First-principles data

GaPtFeTi (F-43m) was studied in r²SCAN, where its average Bader volume of Ti equals 9.3 Å3, its average Bader volume of Fe equals 13.1 Å3, its average Bader volume of Pt equals 21.1 Å3 and its average Bader volume of Ga equals 12.5 Å3.
In2NaKCl8 (I-4) was studied in r2SCAN+rVV10, where its formation energy from the elements equals -1.70 eV/atom.
Within r2SCAN+rVV10 shifted to the HSE06 gap, InTmPbCl6 (P-31c) (remark: 4f levels left out) is found to have a direct absorption onset at α = 1 μm⁻¹ of 4.36 eV, a theoretical blueshift of the absorption onset from the bandgap of 0.06 eV, a direct absorption onset at α = 10 μm⁻¹ of 4.58 eV, an α at 589 nm (direct transitions only) of 0.00 per μm and a maximum theoretical PV efficiency for a 0.5-micrometer-thick absorber (direct absorption only) of 0.0 %.
vacancy-ordered double perovskite RuCs2Br6 was studied in r2SCAN+rVV10, where its electron band mass equals 2.70 mₑ.